- MgZnHgO$_{3}$ [P2/m]: r2SCAN+D3(BJ)-ATM energy of mixing from Zn2HgO3 and Mg2HgO3 in the R-3m structure -1.998 meV/atom